V_O with added N near the a-HfO$_{2}$/a-In$_{2}$O$_{3}$ interface, at a depth of 6.5 Å in amorphous In$_{2}$O$_{3}$ from interface 1
functional: TASK
remark: one site in one model; the glass itself may hold the carrier; the defect moves or rebonds away from this site; includes a wider rearrangement of the stack; an unsure charge correction; its depth differs with its charge; the same calculation in HSE06 missed its lab check
+5/+4 trap level above the valence band edge of amorphous In$_{2}$O$_{3}$: 2.01 eV